Computed values

BaCuTeO6(11-20) slab (P312), 7.7 Å thin film | SG4 | work function φ: 6.43 eV
CrIr4(001) slab (I4/m), 7.5 Å thin film | r2SCAN+rVV10 | density of states N(E) averaged over approximately EF ± 0.2 eV: 1.062 states/eV per atom | spin polarization ratio near the Fermi energy: 29.41 % | largest local spin magnetic moment μ_spin: 3.469 Bohr magnetons
Hf6VAs2(10-10) slab (P-62m), 19.1 Å thin film | GGA-PBEsol | work function φ: 3.75 eV
CrTiZrN3(110) slab (I4mm), 4.3 Å thin film | GGA-PBEsol | net spin moment: 0.27 μ_B/atom
ThSe2Cl2 (C2/m) | HSE12 | computed smallest direct gap: 2.367 eV
Zr2Co2Sn, (100) film, about 11 Å thick (on the ordered crystal's own axes), with Fe for the outermost Co | HISS | computed band gap Eg: 0.00 eV
CaAsN (P21/m), V_{As}^{0} defect, 48-atom host supercell | r2SCAN+D3(BJ) (remark: doubtful: the moment doesn't fit the electron count, so bands are partly filled on this k-mesh) | total magnetic moment per cell: 1.167 Bohr magnetons | largest local spin magnetic moment μ_spin: 0.539 Bohr magnetons
arsenopyrite-type IrN2, Te_{Ir} defect, substituted fraction x = 1/16 | r²SCAN | unit-cell parameter a: 4.862 Å | unit-cell parameter b: 4.903 Å | c lattice constant: 4.894 Å | ⟨d⟩ from the doped site to its 6 NNs: 2.140 Å | ΔV_atom/V_atom: 1.778 %
Ag2SnTe3 (Cc), V_{Sn}^{0} defect, 36-atom supercell, elemental reference states | GGA-PBEsol | defect formation energy: 1.89 eV
TaNb3Mo4 (Pmmm), V_{Mo}^{0} defect (next to 6 Nb and 2 Ta), 32-atom host supercell | r2SCAN+rVV10 | density of states N(E) averaged over approximately EF ± 0.4 eV: 0.761 states/eV per atom
As2S2O (C2) | PBEsol+D3(BJ) (remark: doubtful: it includes the strain energy of another functional's geometry) | formation energy per atom: -0.42 eV atom⁻¹
SnZr2MoS8 (C2/m), V_{S}^{0} defect (next to 1 Sn and 2 Zr), 24-atom supercell, elemental reference states | r²SCAN | defect formation energy: 1.97 eV
L12 AuCu3 (Pm-3m), Zr_{Au} defect, substituted fraction x = 1/8 | r2SCAN+SOC | density of states N(E) averaged over approximately EF ± 0.4 eV: 0.335 states/eV per atom
La2GeI2 (R-3m), sheet, 3 layers | DFT-LDA | ionization potential: 5.09 eV
Au(110) slab (C2/m), 9.9 Å thin film | HISS+SOC | density of states N(E) averaged over approximately EF ± 0.4 eV: 0.266 states/eV per atom
YIrO4 (P21/c), S substituting for O (site 1 of 4), 1 in 32 | r²SCAN | density of states N(E) averaged over approximately EF ± 0.4 eV: 0.582 states/eV per atom